Hf3Si2 [P4/mbm]
functional: PET-OMat-S (machine-learned potential)
remark: without LO-TO splitting
highest zone-center phonon: 404 cm⁻¹

Cu₃Li₃P₂S₈ [P1]
functional: PET-OMat-S (machine-learned potential)
remark: without LO-TO splitting
highest zone-center phonon: 516 cm⁻¹

AlScLu₂O₆ [C2/m], +1.5% uniaxial strain along [010]
functional: r2SCAN
remark: without LO-TO splitting
highest zone-center phonon: 724 cm⁻¹

C6H4ClNO2 [P1], at 4 GPa
functional: rVV10
remark: without LO-TO splitting
highest zone-center phonon: 3164 cm⁻¹

SnInW₆ [Pm3̄]
functional: SevenNet-l3i5 (machine-learned potential)
remark: without LO-TO splitting
highest zone-center phonon: 220 cm⁻¹

CdKRbTe [F4̄3m]
functional: r2SCAN
remark: without LO-TO splitting
highest zone-center phonon: 99 cm⁻¹

SnRh₂Np₂ [P4/mbm]
functional: PBEsol
remark: without LO-TO splitting
highest zone-center phonon: 156 cm⁻¹

Nb₂LiNaS₄ [P3̄m1]
functional: PBEsol
remark: without LO-TO splitting
highest zone-center phonon: 435 cm⁻¹

CoCa₃C₄ [C2/m]
functional: SevenNet-0 (machine-learned potential)
remark: doubtful: it relaxed to a cell whose proportions differ from the given one's by over 8%; without LO-TO splitting
highest zone-center phonon: 1599 cm⁻¹

RhIrBaO₆ [P312]
functional: MACE-MPA-0 (machine-learned potential)
remark: without LO-TO splitting
highest zone-center phonon: 600 cm⁻¹

AgSO3 [P21/m]
functional: PBEsol
remark: without LO-TO splitting
highest zone-center phonon: 1056 cm⁻¹

Ag₆O₂ClBr [Cmmm]
functional: PBEsol
remark: without LO-TO splitting
highest zone-center phonon: 409 cm⁻¹